Simulation summary

Within r²SCAN + Boltzmann transport with a constant mean free path, intermetallic ZrIrSn (space group No. 189) (at the r2SCAN equilibrium geometry) (remark: this method missed its lab check; so anisotropic that a polycrystal's value can lie far from the mean; numerically unsure, as it hardly conducts in one direction) is found to have a normal Hall coefficient at 295 K (low field along a, negative for n-type conduction) of 15.2 ×10⁻¹⁰ m³/C, a low-field ordinary RH (295 K, H ∥ c) of 145 ×10⁻¹⁰ m³/C and an orientationally averaged weak-field ordinary Hall coefficient at 295 K of 58.4 ×10⁻¹⁰ m³/C.
the lutetium telluride Lu7Te (space group No. 63) (relaxed using the r2SCAN functional, a the shortest axis and c the longest) was studied in PBEsol + Boltzmann transport with a constant mean free path (remark: the same calculation in r2SCAN missed its lab check; a lower, magnetic state may exist; so anisotropic that a polycrystal's value can lie far from the mean), where its normal Hall coefficient at 295 K (low field along a, negative for n-type conduction) equals -25.7 ×10⁻¹⁰ m³/C, its ordinary low-field Hall coefficient RH for B ∥ b at 295 K (negative for electrons) equals -0.860 ×10⁻¹⁰ m³/C, its low-field ordinary RH (295 K, H ∥ c) equals -3.50 ×10⁻¹⁰ m³/C and its orientationally averaged weak-field ordinary Hall coefficient at 295 K equals -10.0 ×10⁻¹⁰ m³/C.
the silver cadmium antimonide AgCdSb (space group No. 216) was studied in r²SCAN + Boltzmann transport with electron-phonon scattering (remark: this method missed its lab check on Hall coefficients for a constant mean free path; without dispersion, so weakly bound layers or chains may lie too far apart), where its normal Hall coefficient at 295 K (low field, negative for n-type conduction) equals 0.576 ×10⁻¹⁰ m³/C and its phonon-limited Hall mobility μH at 295 K equals 1.4 cm²/Vs.
intermetallic HfRh3 (space group No. 221) (at the r2SCAN equilibrium geometry) was studied in r²SCAN + spin-orbit coupling + Boltzmann transport with a constant relaxation time (remark: the same calculation in r2SCAN missed its lab check on Hall coefficients for a constant mean free path), where its normal Hall coefficient at 295 K (low field, negative for n-type conduction) equals 1.95 ×10⁻¹⁰ m³/C.
L12 Al3Lu (at the r2SCAN equilibrium geometry) was studied in LAK + Boltzmann transport with a constant relaxation time (remark: the same calculation in r2SCAN missed its lab check on Hall coefficients for a constant mean free path), where its normal Hall coefficient at 295 K (low field, negative for n-type conduction) equals -2.57 ×10⁻¹⁰ m³/C.
Within r²SCAN + spin-orbit coupling + Boltzmann transport with a constant mean free path, LaRh3Si2 (space group Imma) (r2SCAN structure, axes c < a < b) (remark: the same calculation in r2SCAN missed its lab check; so anisotropic that a polycrystal's value can lie far from the mean) is found to have a normal Hall coefficient at 295 K (low field along a, negative for n-type conduction) of 7.53 ×10⁻¹⁰ m³/C, an ordinary low-field Hall coefficient RH for B ∥ b at 295 K (negative for electrons) of 27.9 ×10⁻¹⁰ m³/C, a low-field ordinary RH (295 K, H ∥ c) of 27.0 ×10⁻¹⁰ m³/C and an orientationally averaged weak-field ordinary Hall coefficient at 295 K of 20.8 ×10⁻¹⁰ m³/C.
Within r²SCAN + spin-orbit coupling + Boltzmann transport with a constant relaxation time, Nb2CAs MAX phase (space group P63/mmc) (r2SCAN structure) (remark: the same calculation in r2SCAN missed its lab check on Hall coefficients for a constant mean free path) is found to have a normal Hall coefficient at 295 K (low field along a, negative for n-type conduction) of -1.62 ×10⁻¹⁰ m³/C, a low-field ordinary RH (295 K, H ∥ c) of -1.30 ×10⁻¹⁰ m³/C and an orientationally averaged weak-field ordinary Hall coefficient at 295 K of -1.51 ×10⁻¹⁰ m³/C.
Within r²SCAN + spin-orbit coupling + Boltzmann transport with a constant mean free path, intermetallic ZrPd2 (space group No. 139) (at the r2SCAN equilibrium geometry) (remark: the same calculation in r2SCAN missed its lab check; the lattice has imaginary phonons at 295 K in one or more functionals; the mean Hall coefficient's sign depends on the scattering that is assumed; so anisotropic that a polycrystal's value can lie far from the mean) is found to have a normal Hall coefficient at 295 K (low field along a, negative for n-type conduction) of -1.18 ×10⁻¹⁰ m³/C, a low-field ordinary RH (295 K, H ∥ c) of 2.64 ×10⁻¹⁰ m³/C and an orientationally averaged weak-field ordinary Hall coefficient at 295 K of 0.095 ×10⁻¹⁰ m³/C.